DFT-LDA gives monoclinic Li$_{2}$MnO$_{3}$ (uniaxial strain ∥ [010]: -1.6%) a longest distance from O to its first shell of neighbours of 2.118 Å and a mean transverse strain of 0.326 %. DFT (PBEsol) gives TaNb$_{2}$VO$_{10}$ in Pm (at p = 8 GPa) a longest distance from O to its first shell of neighbours of 2.161 Å and a change in volume of -4.167 %. DFT (PBE) predicts that MgSiO$_{3}$ in C2/m (uniaxial strain ∥ [010]: +2.25%) has a longest distance from O to its first shell of neighbours of 1.731 Å and a mean transverse strain of -0.644 %. DFT (PBE) predicts that MgAl$_{2}$O$_{4}$ in Imma ((010) biaxial strain, ε = +1.2%) has a longest distance from O to its first shell of neighbours of 2.086 Å and a strain normal to the (010) plane of -0.619 %. DFT (PBE) gives TiV$_{2}$NbO$_{8}$ in Pmmm (uniaxial strain ∥ [100]: +0.8%) a longest distance from O to its first shell of neighbours of 1.995 Å and a mean transverse strain of -0.258 %. DFT (PBEsol) gives K2TaNbO6 in Pm (+1.5% uniaxial strain along [001]) a longest distance from O to its first shell of neighbours of 2.161 Å and a mean transverse strain of -0.388 %. DFT (PBEsol) gives ScCu3In2O6 in C2/m (+1.5% uniaxial strain along [010]) a longest distance from O to its first shell of neighbours of 1.826 Å and a mean transverse strain of -0.376 %. DFT (PBEsol) predicts that AlTaO$_{4}$ in C2/m ((001) biaxial strain, ε = -2.4%) has a longest distance from O to its first shell of neighbours of 2.149 Å and a strain normal to the (001) plane of 1.494 %. r2SCAN meta-GGA gives Sr$_{2}$OCl$_{2}$ in Cmmm a longest distance from O to its first shell of neighbours of 2.412 Å. DFT (PBE) predicts that MgCu2TiO4 in C2/m (+1% biaxial strain in the (100) plane) has a longest distance from O to its first shell of neighbours of 2.145 Å and a strain normal to the (100) plane of -0.428 %. DFT (PBE) predicts that Li$_{5}$TaO$_{5}$ in C2/m (uniaxial strain ∥ [100]: +1.5%) has a longest distance from O to its first shell of neighbours of 2.159 Å and a mean transverse strain of -0.246 %. DFT (PBEsol) predicts that monoclinic HfMo$_{2}$O$_{8}$ in C2/c ((001) biaxial strain, ε = -1%) has a longest distance from O to its first shell of neighbours of 2.400 Å and a strain normal to the (001) plane of 0.741 %. DFT (PBEsol) predicts that TiWO$_{5}$ in Pmn2$_{1}$ has a longest distance from O to its first shell of neighbours of 1.993 Å. DFT (PBEsol) predicts that SiO$_{2}$ in Ima2 ((001) biaxial strain, ε = +1%) has a longest distance from O to its first shell of neighbours of 1.628 Å and a strain normal to the (001) plane of 0.301 %. DFT (PBEsol) predicts that ordered Si$_{0.25}$Ge$_{0.75}$O$_{2}$ in Immm ((001) biaxial strain, ε = +3%) has a longest distance from O to its first shell of neighbours of 1.932 Å and a strain normal to the (001) plane of -0.870 %. DFT-LDA predicts that HfTi3O8 in P2/m (-1% biaxial strain in the (100) plane) has a longest distance from O to its first shell of neighbours of 2.065 Å and a strain normal to the (100) plane of 1.301 %.